DFT results

The etch step (*O)2Si(OH)2 + H2O(g) → (*O)Si(OH)3 + *OH (H2O breaking the Si-O back bond, with a neighbouring group of the surface as the proton's relay; once the site has reacted with 1 H2O) on α-cristobalite SiO2(101) with 4.9 single silanols per nm² (1.63 nm² cell) was studied in r2SCAN+rVV10 (remark: not checked against measurements), where its binding energy of the reactant to the surface (negative if bound) equals -0.73 eV, its energy change on forming the product from the separated reactants equals -0.14 eV and its reaction energy ΔE at the best site identified (product minus isolated reactants) equals -0.37 eV.
A substitutional Pd impurity at the Ge site (PdGe) in tetragonal GeO2 (net spin 0 μB at charge 0 and 1 μB at charge -1) was studied in r²SCAN (remark: such barriers missed their lab check, and real ones can be far lower), where its classical electron capture barrier at charge 0 from the configuration coordinate diagram equals 0.12 eV, its Eb (Marcus), electron capture, q = 0 equals 0.12 eV, its classical barrier for hole capture at charge state -1 (configuration-coordinate diagram) equals 0.48 eV and its Marcus hole-capture barrier, q = -1 equals 0.41 eV.
Interstitial Mg in orthorhombic Sb2Se3 (Pnma) was studied in r2SCAN+rVV10, where its nearest-neighbour Mg–Se distance, charge state +2 equals 2.52 Å and its nearest-neighbour Mg–Se distance, charge state 0 equals 2.48 Å.
Within GGA-PBEsol, Cl on S's site next to O on S's site in 2H-MoS2 (P63/mmc) (2H polytype, at the measured lattice, charge 0, Cs symmetry) is found to have an average O–Mo bond length over 3 bonds to the defect O of 2.044 Å.
monoclinic (P21/c) Hf0.5Zr0.5O2 with Zn on 3.12% of the cation sites and compensating vacancies on 1.56% of the O sites (clamped to the polar phase's (111) plane at +2% biaxial strain, in its own lowest orientation, one quasi-random Zr16Hf15ZnO63 cell) was studied in HSE06 on r2SCAN+rVV10 geometries (remark: not checked against measurements), where its energy of the highest filled state with respect to the polar Pca2_1 film's, with the anions as the alignment reference equals -0.11 eV and its ΔEC relative to the polar Pca21 film (aligned at the anions) equals -0.10 eV.
a Si vacancy near the SiO2/relaxed Si0.5Ge0.5(001) interface (8.9 Å into the Si0.5Ge0.5 from interface 2, at a site bonded to 2 Ge + 2 Si) was studied in HSE (remark: one site in one model; one charge is only metastable; this method missed its lab check), where its ε(+1/0) − E_VBM, Si0.5Ge0.5 equals -0.05 eV, its energy from the +1/0 defect transition level up to the Si0.5Ge0.5 CBM equals 0.98 eV, its Et − Ev (+1/0), a-SiO2 equals 4.20 eV and its conduction band minimum of amorphous SiO2 minus the (+1/0) charge transition level equals 3.27 eV.
Within HSE, near-interfacial H_i defect in an a-La2O3/a-HfO2 stack (6.3 Å into the amorphous La2O3 from interface 2, bonded to 1 O at charge +1, bonded to 4 La at charge -1) (remark: one site in one model; its depth differs with its charge; this method missed its lab check; includes rebonding) is found to have a mass-weighted displacement ΔQ between charge states +1 and -1 of 16.3 amu^½ Å.
Within r2SCAN+rVV10, the band of the Mo-O stretch of O bonded to Ga and Mo (one mode per cell) at the reacting site after the step MoO2Cl2 → MoO2Cl* + Cl* on bare GaN(10-10) surface (1.0 nm² cell) (remark: the product may have lower forms) is found to have a mean bond distance of the stretching bonds of 1.782 Å and a Cartesian interatomic force constant along the bond of 28.9 eV/Å².